{"formula": "YCrGeO5", "sg": "Pbam, no. 55", "xc": "r²SCAN+U", "Y 4d orbital occupancy per atom": 1.1, "centroid of the occupied Y 4d PDOS (E_VBM = 0) [eV]": -3.82, "Cr 3d orbital occupancy per atom": 4.1, "centroid of the occupied Cr 3d PDOS (E_VBM = 0) [eV]": -2.03, "Ge 4s orbital occupancy per atom": 0.6, "centroid of the occupied Ge 4s PDOS (E_VBM = 0) [eV]": -8.49}
{"formula": "RbPuBr6", "sg": "C2/m, no. 12", "xc": "r²SCAN+rVV10", "E_hull [meV atom⁻¹]": 80, "cohesive energy per atom [eV per atom]": 3.12, "crystal density [g/cc]": 4.76, "DFT+SOC formation energy [eV per atom]": -1.486}
{"formula": "Mg3PdAu12", "sg": "P4/mmm, no. 123", "xc": "r2SCAN meta-GGA", "atomic volume [Å^3/atom]": 17.2}
{"formula": "C12H16OSi", "sg": "P2_1, no. 4", "xc": "r²SCAN with spin–orbit coupling", "valence-band spin-splitting energy [meV]": 0.00, "conduction band spin-splitting energy [meV]": 0.00}
{"formula": "CaAgMgF6", "sg": "P4_2nm, no. 102", "xc": "r2SCAN meta-GGA", "magnetization M [Bohr magnetons per atom]": 0.00}
{"formula": "V2Ir9Cu", "sg": "P4/mmm", "xc": "r2SCAN meta-GGA", "real part of the dielectric function at 633 nm": -15, "Im(ε) at 633 nm": 51}
{"formula": "Tl2SrMgCl6", "sg": "R-3, no. 148", "xc": "r²SCAN+rVV10", "splitting of the top two valence bands [eV]": 0.00}
{"formula": "Ca6IrAg5", "sg": "Cmmm, no. 65", "xc": "r2SCAN meta-GGA", "reflectance at 450 nm [%]": 55, "reflectance at 550 nm [%]": 61, "reflectance at 633 nm [%]": 63, "reflectance at 650 nm [%]": 64}
{"formula": "Sr4Mg3Pd2", "sg": "C2/m, no. 12", "xc": "r2SCAN meta-GGA", "real part of the dielectric function at 633 nm": -8.4, "Im(ε) at 633 nm": 8.0}
{"formula": "Sr2ScGaTe5", "sg": "Cmc2_1, no. 36", "xc": "r²SCAN+rVV10", "B_0 [GPa]": 37}
{"formula": "V4Cr3Ga", "sg": "P4/mmm, no. 123", "xc": "r2SCAN meta-GGA", "T_C [K]": 919, "magnetic transition temperature from mean-field theory (MFT) [K]": 1350, "Weiss temperature [K]": -3070, "magnon bandwidth [meV]": 701}
{"formula": "Ca3Fe2W2O12", "sg": "R3m, no. 160", "xc": "HSE06 hybrid DFT", "theoretical direct band gap [eV]": 3.04, "theoretical band gap including spin-orbit coupling [eV]": 2.93}